{"compound": "low quartz (SiO2)", "system": "F in an interstitial position (F_i), net spin 0 μB at charge +1 and 1 μB at charge 0, in a metastable form at charge +1", "method": "r2SCAN", "remark": "the same atoms are lower as another defect; one charge would lose its carrier to a band", "ΔQ in the one-dimensional configuration coordinate diagram (+1/0) [amu^½ Å]": 6.76, "maximum ionic displacement between the +1 and 0 charge states [Å]": 0.80}
{"compound": "ordered Hf0.5Zr0.5O2", "space_group": "Pc, no. 7", "system": "pair made of H in an interstitial position and an O vacancy (H_i–V_O), on the O site with 1 Hf + 2 Zr neighbours at a mean 2.11 Å, net spin 1 μB at charge -2 and 0 μB at charge -3", "method": "r2SCAN", "remark": "one charge would lose its carrier to a band", "ΔQ in the one-dimensional configuration coordinate diagram (-2/-3) [amu^½ Å]": 3.82, "maximum ionic displacement between the -2 and -3 charge states [Å]": 0.36}
{"compound": "4H-SiC", "system": "pair made of a C vacancy and an O dopant on a C site (V_C–O_C), on the hexagonal site of C and the quasi-cubic site of C, net spin 0 μB at charge 0 and 1 μB at charge -1, in a metastable form at charge 0", "method": "HISS", "ΔQ in the one-dimensional configuration coordinate diagram (0/-1) [amu^½ Å]": 1.04, "maximum ionic displacement between the 0 and -1 charge states [Å]": 0.09}
{"compound": "hexagonal La2O3", "system": "C dopant on an O site (C_O), net spin 1 μB at charge +3 and 2 μB at charge +2, in a metastable form at charge +3", "method": "r2SCAN", "remark": "one charge is never the lowest (negative U)", "ΔQ in the one-dimensional configuration coordinate diagram (+3/+2) [amu^½ Å]": 3.08, "maximum ionic displacement between the +3 and +2 charge states [Å]": 0.14}